Compound  Space group  Theory  Result
Ba3SrCu4  P3m1  r2SCAN+rVV10  nearest neighbours (Cu–Cu) 2.53 Å; nearest neighbours (Sr–Cu) 3.17 Å; nearest neighbours (Ba–Cu) 3.27 Å
AgInTiS3  Cmcm  r²SCAN  nearest neighbours (Ti–S) 2.43 Å; nearest neighbours (Ag–S) 2.48 Å; nearest neighbours (In–S) 2.61 Å
Sc2AuN  Cmcm  r²SCAN  nearest neighbours (Sc–N) 2.16 Å; nearest neighbours (Au–Au) 2.79 Å
CuSbS2  C2/c  r²SCAN  nearest neighbours (Cu–S) 2.19 Å; nearest neighbours (Sb–S) 2.47 Å
La2TaNbN5  Cmc2_1  r²SCAN  nearest neighbours (Nb–N) 1.91 Å; nearest neighbours (Ta–N) 1.95 Å; nearest neighbours (La–N) 2.39 Å
K3AcU2O9  P-3m1  r²SCAN  nearest neighbours (U–O) 2.02 Å; nearest neighbours (Ac–O) 2.45 Å; nearest neighbours (K–O) 3.07 Å
Cs4OsO4  I4/m  r²SCAN  nearest neighbours (Os–O) 1.90 Å; nearest neighbours (Cs–O) 2.83 Å
Ir2AgGa2  P4/mbm  r²SCAN  nearest neighbours (Ir–Ga) 2.53 Å; nearest neighbours (Ir–Ag) 2.79 Å